NbTiCN [R3m, no. 160], P = 7.5 GPa
functional: WC
density of states within about 0.2 eV of the Fermi energy: 0.340 states/eV per atom
mean Fermi velocity ⟨vF⟩: 6.397 10⁵ m/s

Ir3Si2 [P-3m1, no. 164]
functional: r²SCAN
density of states within about 0.2 eV of the Fermi energy: 0.191 states/eV per atom
Drude plasma energy ħω_p averaged over directions: 6.538 eV
intraband plasma frequency ωp (E ∥ ab): 6.808 eV
ωp ∥ c: 5.962 eV
direction-averaged ρλ: 12.89 10⁻¹⁶ Ω m²
ρ0λ within the basal plane: 11.96 10⁻¹⁶ Ω m²

CaYGe2 [Amm2, no. 38]
functional: HSEsol
density of states within about 0.2 eV of the Fermi energy: 0.444 states/eV per atom
mean Fermi velocity ⟨vF⟩: 4.528 10⁵ m/s

HfZrTi2Si4 [Pm, no. 6]
functional: AM05
density of states within about 0.2 eV of the Fermi energy: 0.280 states/eV per atom

Mo2RhPt [P4/mmm, no. 123]
functional: r²SCAN
density of states within about 0.2 eV of the Fermi energy: 0.655 states/eV per atom
mean Fermi velocity ⟨vF⟩: 4.986 10⁵ m/s

Cd5Cu [P-3m1]
functional: HSE06
density of states within about 0.2 eV of the Fermi energy: 0.271 states/eV per atom

Ti3In [Pm-3m, no. 221]
functional: HISS
density of states within about 0.2 eV of the Fermi energy: 0.706 states/eV per atom

Ti2W3 [R-3m, no. 166], (0001) biaxial strain, ε = +2%
functional: r²SCAN
density of states within about 0.2 eV of the Fermi energy: 1.121 states/eV per atom
strain energy: 11.92 meV/atom
average in-plane normal stress (+ tensile, − compressive): 5.724 GPa

MgTaRu2 [Fm-3m, no. 225]
functional: HSE06
density of states within about 0.2 eV of the Fermi energy: 0.530 states/eV per atom
mean Fermi velocity ⟨vF⟩: 5.463 10⁵ m/s

Ti7In [Fm-3m, no. 225]
functional: LDA
remark: doubtful: the average over energy may be far from the value at the Fermi level itself, and can even change the other way
density of states within about 0.2 eV of the Fermi energy: 1.539 states/eV per atom

MgRh2O6 [P-31m, no. 162]
functional: rev-vdW-DF2
density of states within about 0.2 eV of the Fermi energy: 0.880 states/eV per atom

NbAu2 [I4/mmm]
functional: HSE06
density of states within about 0.2 eV of the Fermi energy: 0.472 states/eV per atom
mean Fermi velocity ⟨vF⟩: 5.024 10⁵ m/s

Sc4Sb3S [Cmmm, no. 65]
functional: AM05+SOC
density of states within about 0.2 eV of the Fermi energy: 0.352 states/eV per atom

Mn2Al [I4/mcm, no. 140]
functional: rSCAN
remark: not the ground state; doubtful
density of states within about 0.2 eV of the Fermi energy: 1.105 states/eV per atom

Hf2NbSe2Te4 [P3m1, no. 156], +1.5% strain along [11-20], no Poisson relaxation
functional: HSE12s
density of states within about 0.2 eV of the Fermi energy: 0.321 states/eV per atom

ScCo3B2 [P6/mmm], +2% uniaxial strain along [11-20]
functional: WC
density of states within about 0.2 eV of the Fermi energy: 0.521 states/eV per atom